First-principles data

rhombohedral graphite (C), (0001) surface, C termination above C by r2SCAN+rVV10 -> cleavage energy 26.0 meV/Å², tensile surface stress averaged over directions 0.0 N/m
SiAs2Te4(0001) surface in R-3m, #166, Te termination above As by r2SCAN+rVV10 -> cleavage energy 23.0 meV/Å², tensile surface stress averaged over directions 0.4 N/m
Mo2WSe6(0001) surface in P-6m2, #187, Se termination above Mo, Se and Se by r2SCAN+rVV10 -> cleavage energy 16.1 meV/Å², tensile surface stress averaged over directions 0.0 N/m
IrSbSe4(100) surface in C2/m, #12, Se termination above Se and IrSb by r2SCAN+rVV10 -> cleavage energy 20.6 meV/Å², tensile surface stress averaged over directions 0.2 N/m
VOF3(100) surface in P21/c, #14, F termination above O by r2SCAN+rVV10 -> cleavage energy 16.1 meV/Å², tensile surface stress averaged over directions 0.1 N/m
Sb4S3 in R-3m, (0001) surface, ending in S over Sb by r2SCAN+rVV10 -> cleavage energy 18.7 meV/Å², tensile surface stress averaged over directions 0.1 N/m
TaSe in R-3m, (0001) surface, ending in Se over Ta by r2SCAN+rVV10 -> cleavage energy 25.0 meV/Å², tensile surface stress averaged over directions 0.2 N/m
Ge2Sb2Se5(0001) surface in P-3m1, #164, Se termination above Sb by r2SCAN+rVV10 -> cleavage energy 20.0 meV/Å², tensile surface stress averaged over directions 0.1 N/m
ilmenite-type TiSnO3 in R-3, (0001) surface, ending in Sn over 3 O by r2SCAN+rVV10 -> cleavage energy 16.9 meV/Å², tensile surface stress averaged over directions 0.1 N/m
2H-MoTe2 in P63/mmc, (0001) surface, ending in Te over Mo by r2SCAN+rVV10 -> cleavage energy 23.9 meV/Å², tensile surface stress averaged over directions 0.0 N/m
C10H8CoN2S2(001) surface in C2/c, #15, H (out of CHS) termination above H, C, CS (out of CHS) and C by r2SCAN+rVV10 -> cleavage energy 15.7 meV/Å², tensile surface stress averaged over directions -0.1 N/m
C3H3F3NNaO3S(100) surface in Pnma, #62, HF termination above 2 F by r2SCAN+rVV10 -> cleavage energy 9.5 meV/Å², tensile surface stress averaged over directions 0.0 N/m
SnPtSe4(100) surface in C2/m, #12, Se termination above Se and PtSn by r2SCAN+rVV10 -> cleavage energy 23.5 meV/Å², tensile surface stress averaged over directions 0.2 N/m
NaBC6H3F5(001) surface in P21, #4, F termination above F and C by r2SCAN+rVV10 -> cleavage energy 12.0 meV/Å², tensile surface stress averaged over directions 0.0 N/m
HfSe2(0001) surface in R-3m, #166, Se termination above Hf by r2SCAN+rVV10 -> cleavage energy 17.8 meV/Å², tensile surface stress averaged over directions 0.0 N/m
Pt2CuF12(001) surface in P-1, #2, F termination above F, F and Pt by r2SCAN+rVV10 (remark: The work function lies outside the usual range, so it may be wrong) -> cleavage energy 21.4 meV/Å², tensile surface stress averaged over directions 0.0 N/m
TiS3 in P21/m, (001) surface, ending in 2 S over Ti by r2SCAN+rVV10 -> cleavage energy 22.6 meV/Å², tensile surface stress averaged over directions 0.0 N/m
PtSe(0001) surface in R-3m, #166, Se termination above Pt by r2SCAN+rVV10 -> cleavage energy 41.0 meV/Å², tensile surface stress averaged over directions 0.2 N/m
Bi2CaO4(0001) surface in R-3m, #166, Bi termination above O by r2SCAN+rVV10 -> cleavage energy 18.0 meV/Å², tensile surface stress averaged over directions 0.1 N/m
MoSeS(0001) surface in P-3m1, #164, S termination above Mo by r2SCAN+rVV10 -> cleavage energy 24.2 meV/Å², tensile surface stress averaged over directions 0.0 N/m
ordered InSe0.75S0.25(010) surface in Pmn21, #31, 2 In termination above 2 Se by r2SCAN+rVV10 -> cleavage energy 12.2 meV/Å², tensile surface stress averaged over directions -0.1 N/m
PdNb2Se6(20-1) surface in C2/m, #12, Se termination above 2 Se by r2SCAN+rVV10 -> cleavage energy 24.5 meV/Å², tensile surface stress averaged over directions 0.1 N/m
Bi2SrO4(100) surface in C2/m, #12, Bi termination above 2 O by r2SCAN+rVV10 -> cleavage energy 22.7 meV/Å², tensile surface stress averaged over directions 0.1 N/m
Al2MgSe4(0001) surface in R-3m, #166, Se termination above Al by r2SCAN+rVV10 -> cleavage energy 14.9 meV/Å², tensile surface stress averaged over directions 0.1 N/m
C22H18CuLu2N2O18(01-1) surface in P-1, #2, H (out of CH) termination above 3 H (out of CH4), C, CH (out of CH4), C (out of CH) and H by r2SCAN+rVV10 -> cleavage energy 18.7 meV/Å², tensile surface stress averaged over directions 0.1 N/m
Al4(P2S6)3 in C2, (001) surface, ending in 9 S over 3 P by r2SCAN+rVV10 -> cleavage energy 17.5 meV/Å², tensile surface stress averaged over directions -0.1 N/m
AsTeSe(20-1) surface in C2/m, #12, Se termination above Te by r2SCAN+rVV10 -> cleavage energy 22.9 meV/Å², tensile surface stress averaged over directions 0.2 N/m
NiGa2S4 in P-3m1, (0001) surface, ending in S over Ga by r2SCAN+rVV10 -> cleavage energy 17.0 meV/Å², tensile surface stress averaged over directions 0.0 N/m
TiCl3 in C2/c, (001) surface, ending in 3 Cl over 2 Ti, pattern: 1 of 2 that end so by r2SCAN+U+rVV10 -> cleavage energy 12.8 meV/Å², tensile surface stress averaged over directions 0.0 N/m
AgBSe2(001) surface in P-1, #2, Se termination above Se and B by r2SCAN+rVV10 -> cleavage energy 13.7 meV/Å², tensile surface stress averaged over directions 0.1 N/m
ZrSeS2 in P21/m, (001) surface, ending in 2 S over Zr by r2SCAN+rVV10 -> cleavage energy 20.2 meV/Å², tensile surface stress averaged over directions 0.0 N/m
GeO(010) surface in Pca21, #29, Ge termination above O by r2SCAN+rVV10 -> cleavage energy 23.1 meV/Å², tensile surface stress averaged over directions -0.1 N/m